YPd2Sn in Fm-3m / r²SCAN / nearest-neighbour bond length d(Pd–Sn) 2.92 angstrom / nearest-neighbour bond length d(Y–Pd) 2.92 angstrom
Y3In4 in R-3 / r²SCAN / ρλ product along the least favorable axis 27.1 ×10⁻¹⁶ Ω m²